With r2SCAN, we obtain for the polar Pca2₁ phase of HfO2 with 3.12 cat.% Mg and compensating vacancies on 1.56% of O sites (film orientation (001), biaxial strain -1%, one Hf31MgO63 SQS, switching path: uniform, polar ↔ spacer layer swap) (remark: the same calculation in r2SCAN+rVV10 missed its lab check; real films switch at far lower fields) an intrinsic coercive field from max. dE/dP along the path, forward switching of 16.3 MV/cm and a homogeneous-switching coercive field from the path's steepest slope, backward of 13.8 MV/cm.

With rev-vdW-DF2, we obtain for atomic boron incorporated interstitially just below the (111)-oriented Pt surface (2.1 boron atoms per nm², in the most stable of the sites lying up to 2.15 Å under the surface) (remark: this method missed its lab check on pure metals) a boron absorption energy (gas reference: BH3 minus 3/2 H2, negative for exothermic uptake) of -2.06 eV and an energy relative to adsorbed B of -0.45 eV.

With RPBE//rev-vdW-DF2, we obtain for the reaction BH2OH* → BH2* + OH* on Mo(111) a transition-state energy relative to the adsorbed reactant of 0.27 eV and an ETS − E(gas-phase reactant) of -0.89 eV.

With r2SCAN, we obtain for an interstitial N2 molecule in amorphous InGaZnO4 (cooled at 3 K/ps) (charge 0, as an N2 molecule, with N bonded to no metal, and N bonded to no metal) (remark: a learned potential made the glass) a N–N bond distance of 1.096 angstrom, a highest harmonic wavenumber of the defect with the host atoms frozen of 2370 1/cm and a Bader charge averaged over those N atoms of -0.05 e.